Computed values

formula & space group & case & method & magnetic moment [μB/atom] \\
\hline
Rb2MnTe2 & Ibam & at 4 GPa & DFT-PBEsol & 1.00 \\